r2SCAN+rVV10 run on methylated amorphous SiO2 with 2.8 Si-CH3/nm² and 1.4 OH/nm² (model of SiOCH), reaction [C4H10O3P]* + Ru(PhEt)(Et-chd) → [C4H10O3P]Ru(PhEt)* + Et-chd (Ru(PhEt)(Et-chd) = (1-ethyl-1,4-cyclohexadiene)(ethylbenzene)ruthenium) at a full inhibitor layer of butylphosphonic acid (bound by BuPO3H2 + OH* → PC4H10O3* + H2O; 0.7 per nm²), 1.45 nm² supercell (remark: not checked against measurements; from a constrained structure, not a true saddle; one patch of a glass that a learned potential made; the constraint may raise the top; the products lie above the transition state; the slab may have a lower form) finished: transition-state energy (relative to the separated reactants) = 2.03 eV
rev-vdW-DF2//r2SCAN+rVV10 run on bare Ru(0001), reaction Hf(MeCp)2Me(OMe) → Hf(MeCp)2(OMe)* + Me* (Hf(MeCp)2Me(OMe) = methoxo(methyl)bis(methylcyclopentadienyl)hafnium) at a full inhibitor layer of bis(dimethylamino)dimethylsilane (bound by SiMe2(NMe2)2 → SiC6H17N2* + ½ H2; 1.9 per nm²), 1.57 nm² cell (remark: not checked against measurements; an unconfirmed saddle; the inhibitors move aside, over an unknown barrier) finished: transition-state energy (relative to the separated reactants) = 1.10 eV, activation barrier (from the adsorbed state) = 1.80 eV, shift of the transition-state energy by the inhibitor (inhibited less uninhibited surface, each at its best site) = 2.30 eV
optB88-vdW//r2SCAN+rVV10 run on amorphous Si3N4 with 4.3 NH2 and 4.3 NH per nm², reaction RuO4 → RuO4* (in which the surface's Si-N bond parts) at a full inhibitor layer of acetylacetone (enol) (bound by Hacac + NH2* → C5H7O2* + NH3; 3.4 per nm²), less one molecule per cell,, 1.16 nm² cell (remark: not checked against measurements; from a constrained structure, not a true saddle; its edge-sharing tetrahedra may be unusually reactive; one patch of a glass that a learned potential made; other bonds change too; the slab has a lower form) finished: transition-state energy (relative to the separated reactants) = 3.61 eV, activation barrier (from the adsorbed state) = 4.30 eV, shift of the transition-state energy by the inhibitor (inhibited less uninhibited surface, each at its best site) = 3.42 eV
rev-vdW-DF2//r2SCAN+rVV10 run on bare W(110), reaction HfCl4 → HfCl3* + Cl* at a full inhibitor layer of benzaldehyde (bound by benzaldehyde → C7H5O* + ½ H2; 2.0 per nm²), less one molecule per cell,, 1.48 nm² cell (remark: not checked against measurements) finished: transition-state energy (relative to the separated reactants) = -2.54 eV, activation barrier (from the adsorbed state) = 0.09 eV, shift of the transition-state energy by the inhibitor (inhibited less uninhibited surface, each at its best site) = 0.08 eV, reaction energy (from the separated reactants to the adsorbed products) = -2.65 eV
ωB97M-V//r2SCAN+rVV10 run on amorphous HfO2 with 6.7 OH/nm², reaction O-H* + HfCp2Me2 → O-Hf(C5H5)2Me* + CH4 (HfCp2Me2 = bis(cyclopentadienyl)dimethylhafnium) at a full inhibitor layer of aniline (bound by aniline + OH* → C6H6N* + H2O; 4.2 per nm²), 1.19 nm² supercell (remark: not checked against measurements; from a constrained structure, not a true saddle; one patch of a glass that a learned potential made) finished: transition-state energy (relative to the separated reactants) = 5.15 eV, activation barrier (from the adsorbed state) = 5.96 eV, shift of the transition-state energy by the inhibitor (inhibited less uninhibited surface, each at its best site) = 5.49 eV
HSE06-D3(BJ)//r2SCAN+rVV10 run on amorphous Al2O3 with 7.2 OH per nm², reaction O-H* + Mo(MeCp)(CO)2(NO) → O-Mo(CO)2(NO)* + MeCpH (Mo(MeCp)(CO)2(NO) = dicarbonyl(methylcyclopentadienyl)(nitrosyl)molybdenum) at a full inhibitor layer of acetic acid (bound by AcOH + OH* → C2H3O2* + H2O; 5.4 per nm²), 1.11 nm² cell (remark: not checked against measurements; one patch of a glass that a learned potential made; the reference layer relaxed to a lower form; the slab has a lower form) finished: transition-state energy (relative to the separated reactants) = 2.64 eV, activation barrier (from the adsorbed state) = 3.29 eV, shift of the transition-state energy by the inhibitor (inhibited less uninhibited surface, each at its best site) = 2.43 eV, reaction energy (from the separated reactants to the adsorbed products) = 2.04 eV, reaction energy (from the separated reactants to the separated products) = 2.27 eV
optB88-vdW//r2SCAN+rVV10 run on pristine Cu(111), reaction Hf(OtBu)4 → Hf(OtBu)3* + OtBu* (Hf(OtBu)4 = tetrakis(tert-butoxo)hafnium) at a full inhibitor layer of butylphosphonic acid (bound by BuPO3H2 → PC4H10O3* + ½ H2; 5.4 per nm²), less one molecule per cell,, 1.48 nm² supercell (remark: not checked against measurements; a surface atom is drawn up, over an unknown barrier; from a constrained structure, not a true saddle; the inhibitors move aside, over an unknown barrier; the reference layer relaxed to a lower form) finished: transition-state energy (relative to the separated reactants) = 2.23 eV, activation barrier (from the adsorbed state) = 3.34 eV, shift of the transition-state energy by the inhibitor (inhibited less uninhibited surface, each at its best site) = 2.99 eV